Q: What does DFT (PBE) give for CuAu-ordered GaAlAs2 (P-4m2) (-2% biaxial strain in the (001) plane) (remark: doubtful)?
A: The mean electronic dielectric constant ε∞ is 11.72 and the directionally averaged long-wavelength refractive index is 3.423.